Simulation summary

compound & symmetry & case & functional & remark & result \\
\hline
ZrTiSe2Te2 & P2/m & sheet, number of layers: 2 & r²SCAN+D3(BJ) & - & cleavage energy 0.40 J/m² \\
(100)-oriented Sr2Zr2Sb2OF2 surface & I4/mmm & 6.5 Å thick film & hybrid DFT (HSE06) & doubtful: it includes the strain energy of another functional's geometry & surface energy 1.00 J/m² \\
NbSe2 & P6_3/mmc & Ti_Nb (site 2 of 2), x_Ti = 25% & TPSS & - & density of states within about 0.4 eV of the Fermi level 0.605 states/eV per atom \\
Sb2SeTe2 & P-1 & sheet, number of layers: 2 & r²SCAN+D3(BJ) & - & cleavage energy 0.32 J/m² \\